DFT results

Task: estimate the DFT-PBEsol result for the Ga solute atom at the (111) surface of cubic Cu in Fm-3m (unreconstructed, with the B step (close-packed, with a triangular microfacet), on the vicinal (332) surface with terraces 11.7 Å wide, one Ga per 7.6 Å of step) (remark: the same calculation in r2SCAN+rVV10 missed its lab check; sensitive to the k-mesh).
Answer: binding energy to the step (from its best terrace site to its best step site, positive if it gathers at steps) 0.07 eV, change in the step energy per length (on moving the Ga from the terrace to the step) -10 meV/Å, log10 of the ratio of its best step site's occupancy to its best terrace site's (dilute Boltzmann estimate at 25 °C) 1.3, log10 of the ratio of its best step site's occupancy to its best terrace site's (dilute Boltzmann estimate at 200 °C) 0.8 and log10 of the ratio of its best step site's occupancy to its best terrace site's (dilute Boltzmann estimate at 400 °C) 0.6